When interstitial Si in beta-Si3N4 (P63/m) (net spin 1 μB at charge -1 and 0 μB at charge -2) is calculated with HISS (remark: such barriers missed their lab check, and real ones can be far lower), the classical electron trapping barrier from configuration-coordinate potential energy curves, defect charge -1 before capture is 0.13 eV. We ran r2SCAN + Boltzmann transport with electron-phonon scattering on TiRh3 (Pm-3m) (remark: this method missed its lab check on Hall coefficients for a constant mean free path) and found that its 295 K ordinary Hall coeff. (low field, − for electrons, + for holes) is 2.57 ×10⁻¹⁰ m³/C and its phonon-limited Hall mobility μH at 295 K is 22 cm2/V·s. We ran r2SCAN molecular dynamics on one impact of a neutral 5 eV Ar atom on graphite(0001) surface (60° off-normal incidence, aimed along a line 1.42 Å from one top-layer C atom and 1.17 Å from another, substrate temperature 0 K) (remark: the total energy wasn't well conserved; the error in the total energy is over a tenth of the energy lost; one trajectory, not a mean) and found that its kinetic energy of the retained atoms at the end of the 239 fs run is 0.94 eV, its final potential energy gain after 239 fs is 0.11 eV and its dissipated energy E_diss from damping that mimics the surrounding solid (end of run, 239 fs) is 0.33 eV. We ran r2SCAN on an O atom (bonded to 3 Ga and 1 Zn; 2.40 Å from the defect) at an O vacancy holding one H (charge -1; as H on metal; the missing O was bonded to 2 Ga and 2 Zn; nearest metals Ga at 1.1 Å, Ga at 1.7 Å, Zn at 2.5 Å, Ga at 3.2 Å and Zn at 3.4 Å) in amorphous Ga-Zn oxide (Ga:Zn = 2:1) (remark: not checked against measurements; a learned potential made the glass; metals trap two of the electrons, and in HSE06 such forms are almost never as stable as charge +1; includes a lasting rearrangement of the glass; without the cell's charged background, about 0.2 eV higher per unit of positive charge; with the core hole its sign may differ) and found that its initial-state O 1s core-level binding energy shift relative to the O average in the defect-free film is 0.03 eV and its ΔEB(O 1s, initial state) with respect to the same site in the defect-free cell is 0.51 eV. When an Al atom (bonded to 5 O at 1.76 to 2.00 Å; 2.2 Å from the defect's centre; 4.0 Å into the amorphous Al2O3 from the electrode's outer plane) at an O vacancy (3.9 Å into the amorphous Al2O3 from the electrode's outer plane) in a stack of TiN(001)/a-Al2O3/TiN(001) MIM structure with 5.2 added oxygen atoms per nm² is calculated with LAK ΔSCF on r2SCAN geometries (remark: atoms' shifts narrowly missed their lab check; one small model of the interface; the stack has a lower, rebuilt form; the oxide's binding energies are probably too high), the Al 2p core-electron binding energy (CEBE) from the Fermi level, with one-line calibration to experiment is 74.54 eV. When the reaction O-H* + Zr(NMe2)4 → O-Zr(NMe2)3* + HNMe2 (Zr(NMe2)4 = tetrakis(dimethylamido)zirconium) at a full inhibitor layer of bis(dimethylamino)dimethylsilane (bound by SiMe2(NMe2)2 + H* → SiC4H12N* + C2H7N; 2.1 per nm²), less one molecule per cell, on amorphous SiO2 surface with an OH density of 4.1 nm⁻² (supercell area 1.45 nm², p_gas = 10 Pa) is calculated with transition-state theory on r2SCAN+rVV10 (remark: not checked against measurements; an upper limit; one patch of a glass that a learned potential made; the reference layer relaxed to a lower form; the slab has a lower form; with estimated vibrations), the log₁₀ of the net reaction rate per surface site (s⁻¹) at 150 °C, side reactions ignored is 4.2, the log₁₀ of the net reaction rate per surface site (s⁻¹) at 250 °C, side reactions ignored is 4.1 and the log₁₀ of the net reaction rate per surface site (s⁻¹) at 350 °C, side reactions ignored is 4.1. When the dissociative attachment process e + ScCl3(AsH3) → Cl + ScCl2(AsH3)⁻ in the gas phase is calculated with ωB97M-V//ωB97X-D3(BJ) (remark: not checked against measurements; a ground state's spin is unsure), the 0 K thermochemical limit for the reaction is 4.43 eV. When the gas-phase reaction BMe2(NEt2) → BMe2(NHEt) + C2H4 is calculated with transition-state theory on CCSD(T)//PBE0-D3(BJ) (remark: not checked against measurements), the log10[k∞(200 °C)/s⁻¹] is -25.2, the log10[k∞(300 °C)/s⁻¹] is -18.4 and the log10[k∞(400 °C)/s⁻¹] is -13.6. We ran r2SCAN+rVV10 on (2,4-dimethylpentadienyl)(ethylcyclopentadienyl)ruthenium adsorbed on bare Cu(111) (adsorbed without dissociation, 0.67/nm²) and found that its deformation energy of the substrate is 0.01 eV, its adsorbate contribution to the deformation energy is 0.04 eV, its interaction energy of the deformed adsorbate and surface is -1.21 eV and its nonlocal vdW term of the adsorption energy is -0.72 eV. We ran DD-r2SCAN on Co_Si in c-Si (lowest-energy configuration for each charge state) and found that its isotropic elastic dipole in charge state -2 with the Fermi level at the VBM (positive for lattice expansion) is -1.5 eV. When ZrCl4 on Ge(100)(2×1) with a single OH and a single H on each dimer, the OH groups aligned on one side of the row (adsorbed without dissociation, 0.78/nm²) is calculated with r2SCAN+rVV10 (remark: at best metastable, as a reacted form is lower in r2SCAN+rVV10), the deformation energy of the substrate is 0.41 eV, the adsorbate contribution to the deformation energy is 0.74 eV, the interaction energy of the deformed adsorbate and surface is -2.78 eV, the nonlocal vdW term of the adsorption energy is -0.43 eV, the change in zero-point energy upon adsorption is 0.02 eV and the highest adsorbate harmonic frequency is 378 cm-1. When layered hexagonal AlN alloyed with Er (16.7% of the cation sublattice), flat layers imposed (zero pressure, one Al40Er8N48 SQS) is calculated with LDA (remark: not checked against measurements), the energy relative to the wurtzite phase is 185.6 meV per formula unit. We ran ωB97M-V/C-PCM//B3LYP-D4 on the breaking of the Mo-O bond in a cluster model of MoO3, MoO2(OH)-OMoO2OH, on reaction with H2PO4⁻ in the aqueous phase (1 M etchant, 3 more waters treated explicitly, bond from the metal to the incoming group forms first) (remark: this method missed its lab check; includes the metal's uptake of water; the metal may hold too few waters; forms with a further bridge, which can be much lower, were left out) and found that its relative Gibbs energy of the pre-reactive complex (25 °C, separated reactants as zero) is -45.4 kJ mol⁻¹, its ΔG_TS1 referenced to the separate reactants (Mo–O bond making and H transfer, T = 25 °C) is -55.9 kJ mol⁻¹, its Gibbs free energy of the intermediate (bond intact, new non-water ligand on the metal) relative to the separated reactants at 25 °C is -68.2 kJ mol⁻¹ and its Gibbs free energy of the product complex relative to the separated reactants at 25 °C is -43.1 kJ mol⁻¹. We ran HSE06 on near-interface V_Ge in a SiO2/Si0.75Ge0.25(001) stack (Si0.75Ge0.25 strained to the Si lattice) (7.7 Å into Si0.75Ge0.25 from interface no. 1, site having 1 Ge and 3 Si atoms as bonding partners) (remark: one site in one model; not converged with the cell's size; this method missed its lab check) and found that its trap energy ET − EV for the 0/-1 transition, with respect to the Si0.75Ge0.25 valence band is 0.34 eV, its Ec − E(0/-1), Si0.75Ge0.25 is 0.57 eV, its defect level (0/-1) above EV of a-SiO2 is 4.06 eV, its energy from the 0/-1 transition level up to the amorphous SiO2 CBM is 3.41 eV, its trap energy ET − EV for the -1/-2 transition, with respect to the Si0.75Ge0.25 valence band is 0.65 eV and its Ec − E(-1/-2), Si0.75Ge0.25 is 0.27 eV. When two adjacent S vacancies on the same face of suspended single-layer 1T-PtS2 is calculated with r2SCAN+rVV10 (remark: not checked against measurements), the E_bind (neutral pair from neutral constituents, > 0 is attractive) is -0.03 eV. We ran PBE0-D3(BJ)//ωB97X-D3(BJ) on the gas-phase dissociation MoO2MeCl → MoO2Cl + CH3 (remark: not checked against measurements) and found that its D_0 is 2.95 eV. We ran r2SCAN+rVV10 on the etch step *MoOF + *F → MoOF2(g) (the Mo is an adatom, and takes F from the terrace) on Mo(110) with 8.0 F per nm² on its terrace (1.12 nm² cell) (remark: not checked against measurements; a lower path may exist; other bonds change too) and found that its activation barrier is 1.09 eV and its reverse barrier height referenced to the adsorbed products is 0.48 eV. We ran r2SCAN + T-matrix and Boltzmann transport on H_O in alpha-BeO (direction-averaged, q = +1, n_def = 1e20 cm⁻³, carrier-phonon scattering not included) (remark: this method missed its lab check on dopants that give free carriers; the defect's scattering is probably a little low) and found that its lattice thermal conductivity κL at 200 K is 292 W m⁻¹ K⁻¹, its lattice thermal conductivity κL at 400 K is 147 W m⁻¹ K⁻¹ and its lattice thermal conductivity κL at 600 K is 101 W m⁻¹ K⁻¹. When Hf0.5Zr0.5O2:(Gd,Nb) in the polar Pca2₁ phase, on 12.5% and 12.5% of cation sites respectively (fully relaxed at zero stress, one Hf12Zr12Gd4Nb4O64 special quasirandom structure, uniform switching path that exchanges the polar and spacer layers) is calculated with r2SCAN (remark: the same calculation in r2SCAN+rVV10 missed its lab check; real films switch at far lower fields), the intrinsic coercive field from max. dE/dP along the path, forward switching is 5.6 MV/cm and the intrinsic coercive field from max. dE/dP along the path, backward switching is 9.5 MV/cm. We ran r2SCAN on a Zn atom (bonded to 3 O; to 4 O without the defect; 3.23 Å from the defect) at an O vacancy holding one H (charge -1; as H on metal; the missing O was bonded to 2 In and 1 Ga; nearest metals In at 1.4 Å, In at 2.1 Å, Ga at 2.7 Å, Ga at 3.2 Å and Zn at 3.2 Å) in amorphous InGaZnO4 with a low mass density of 5.53 g cm⁻³ (remark: such values missed their lab check; a learned potential made the glass; it may ionize in a larger cell; metals trap two of the electrons, and in HSE06 such forms are almost never as stable as charge +1) and found that its ⁶⁷Zn quadrupolar coupling constant C_Q is 50.3 MHz and its electric field gradient asymmetry parameter is 0.79. We ran HSE06 ΔSCF on an In atom (bonded to 6 O at 2.17 to 2.20 Å; 6.2 Å into the bixbyite In2O3 from the interface) in a stack of bixbyite In2O3(001) capped with amorphous Al2O3 (remark: atoms' shifts narrowly missed their lab check; one small model of the interface) and found that its core-level In 3d binding-energy shift (relative to the mean line inside the bixbyite In2O3) is -0.06 eV. When the gas-phase dissociative electron attachment e⁻ + Si(OH)(OEt) → Si(OH) + OEt⁻ is calculated with ωB97M-V//ωB97X-D3(BJ) (remark: not checked against measurements), the 0 K thermochemical limit for the reaction is 3.26 eV. When CH3CCH adsorption on Si-terminated MnP-type RhSi(011), axes ordered b < a < c is calculated with r2SCAN+rVV10//rev-vdW-DF2 (remark: the same calculation in rev-vdW-DF2 missed its lab check on binding energies), the ΔG of adsorption at 200 °C and a pressure of 10 Pa, harmonic adsorbate model is -0.93 eV, the ΔG of adsorption at 300 °C and a pressure of 10 Pa, harmonic adsorbate model is -0.65 eV and the ΔG of adsorption at 400 °C and a pressure of 10 Pa, harmonic adsorbate model is -0.38 eV. When an O atom (bonded to 2 In and 2 Zn at 1.98 to 2.21 Å) (the lower in coupling of 2 such) in amorphous In-Ga-Zn oxide (In:Ga:Zn = 2:1:3) (defect-free, quenched sample 2) is calculated with r2SCAN with semicore states (remark: such values missed their lab check; a learned potential made the glass), the ¹⁷O C_Q is -2.13 MHz. When gaseous ZnH(NH2) (name: amidohydridozinc) is calculated with r2SCAN-D4//ωB97X-D3(BJ) (remark: not checked against measurements), the ionisation energy (vertical) is 9.10 eV and the adiabatic ionization energy is 8.86 eV. We ran transition-state theory on rev-vdW-DF2//r2SCAN+rVV10 on the reaction O-H* + MoO2Cl2 → O-MoO2Cl* + HCl on amorphous MoO3 with 4.1 × 10¹⁴ OH/cm² (model of Mo native oxide) (supercell area 1.46 nm², p_gas = 10 Pa) (remark: this method missed its lab check on sticking probabilities; an upper limit; from a constrained structure, not a true saddle; one patch of a glass that a learned potential made; with estimated vibrations) and found that its Arrhenius activation energy Ea with the adsorbed state as initial state, T = 250 °C is 0.92 eV, its log10 of the surface reaction rate constant relative to the adsorbed state, k in s⁻¹, T = 250 °C is 4.3 and its log10 of the reaction probability at 250 °C is -7.1. We ran PBE0-D3(BJ)//ωB97X-D3(BJ) on the gas-phase dissociative ionization e⁻ + ZrCl3(NMe2) → ZrCl3 + NMe2⁺ + 2 e⁻ (remark: not checked against measurements; a ground state's spin is unsure; the ion is taken intact, though it has a lower isomer) and found that its 0 K thermochemical limit for the reaction is 12.45 eV. We ran r2SCAN+rVV10 on the band of the umbrella of CH3 bonded to Si (3 modes per cell) at the reacting site after the step O-H* + SiMe3(NMe2) → O-SiMe3* + HNMe2 on hydroxyl-terminated α-Al2O3(0001) (15.3 μ-OH/nm²) (supercell cross-section 1.4 nm²) (remark: such values missed their lab check in r2SCAN+rVV10; the product may have lower forms) and found that its lowest harmonic frequency in the band is 1235 cm-1, its maximum harmonic wavenumber among the band's modes is 1251 cm-1, its harmonic vibrational frequency for an electric field normal to the surface is 1250 cm-1 and its harmonic vibrational wavenumber for polarisation in the surface plane is 1238 cm-1. We ran HSE06 on r2SCAN+rVV10 geometries on ZrO2 (polar orthorhombic Pca2₁) doped with Al on 6.25% of the cation sublattice and charge-balanced by vacancies on 1.56% of O sites (-2% biaxially strained (001) film, disorder represented by a single Zr30Al2O63 SQS, concerted polarization flip along the tetragonal pathway) and found that its calculated VBM–CBM gap (at the transition state) is 5.12 eV. We ran HSE06 on r2SCAN geometries on an O atom (bonded to 2 In and 1 Zn; 3.49 Å from the defect) at an O vacancy holding one H (charge -1; as H on metal; the missing O was bonded to 1 In, 1 Ga and 2 Zn; nearest metals In at 1.7 Å, In at 2.1 Å, Zn at 2.2 Å, Ga at 2.7 Å and Zn at 3.2 Å) in amorphous mixed oxide of indium, gallium and zinc in the atomic proportions 1:1:2 (remark: such values missed their lab check; a learned potential made the glass; metals trap two of the electrons, and in HSE06 such forms are almost never as stable as charge +1; includes a lasting rearrangement of the glass) and found that its ¹⁷O C_Q is 2.86 MHz. We ran HSE06 on r2SCAN geometries on As-site-doped InAs (F-43m) with 6.6×10²⁰ Te atoms per cm³ (3.7% of that sublattice) (neutral dopant repeated periodically, cell clamped at the dopant-free r2SCAN+rVV10 lattice, SO coupling ignored) (remark: this method missed its lab check) and found that its ΔEBM (pristine host, rigid-band model, equal electron density) is 1.514 eV, its optical mass m_opt of the unperturbed host bands filled to the same electron concentration is 0.233 m₀ and its bare plasma frequency ωp of the pristine host under rigid-band n-type doping to the same carrier density is 1.97 eV. We ran ωB97X-D3(BJ) on the gas-phase ligand exchange Ta(CH3)3Cl2 + BH3 → TaH(CH3)3Cl + BH2Cl and found that its reaction entropy ΔSr (298 K, 1 bar) is 21.2 J/(mol K) and its reaction zero-point energy change ΔE_ZPE is 2.4 kJ mol⁻¹.